PdCoMn₄V₆ (I4/mmm, No. 139); DFT-PBEsol; formation energy per atom -0.20 eV atom⁻¹
CaAl2S4 (R-3m); r2SCAN+rVV10; effective mass of electrons 0.30 m₀
Ni₃Ti₂ (C2/m, No. 12); HSEsol (remark: doubtful: it relaxed to a cell whose proportions differ from the given one's by over 8%); calculated band gap 0.00 eV
ZnMgTe₂ (P-4m2, No. 115), uniaxial strain ε = +2.4% along [001]; PET-MAD-S 1.6 (machine-learned potential); mean κ_lat (T = 300 K) 15.19 W m-1 K-1; lattice thermal conductivity perpendicular to the c axis at 300 K 15.81 W m-1 K-1; c-axis lattice thermal conductivity at 300 K 13.97 W m-1 K-1; lattice thermal conductivity (κxx + κyy + κzz)/3 at 300 K with one isotope per element 15.93 W m-1 K-1
ZrLuGe₄ (Pm, No. 6); hybrid DFT (HSE06); density of states N(E) averaged over approximately EF ± 0.2 eV 0.247 states/eV per atom
Ir₆TiHfSc₄ (C2/m, No. 12), (100) biaxial strain, ε = -0.5%; DFT (r2SCAN); average volume per atom 16.4 Å^3/atom
SnMg₂GeN₄ (Pmn2₁, No. 31), uniaxial [100] strain of -1.5%, laterally clamped; DFT-PBEsol; lowest ω_opt(Γ) (< 0 if imaginary) 98.54 cm⁻¹; ε∞ (isotropic average) 5.587; orientationally averaged refractive index in the long-wavelength limit 2.364
AuSr₂O₂Cl (R-3m, No. 166); DFT (r2SCAN) (remark: doubtful); directionally averaged hole effective mass (harmonic mean) 6.245 m₀